Calculated properties

Calculations on orthorhombic Pb3Si5 in Pmm2 ((001) biaxial strain, ε = -2%) with DFT-PBEsol yield a volume of 26.1 Å³ per atom.
With PET-OMAD-S (machine-learned potential), we obtain for tetragonal Sr2AsH in P4/mmm a volume of 25.5 Å³ per atom.
With DFT-PBEsol, we obtain for Y2InGa3N6 in P31m a volume of 14.2 Å³ per atom.
With RPBE, we obtain for tetragonal GeBiSbSe4 in I-4m2 a volume of 29.2 Å³ per atom.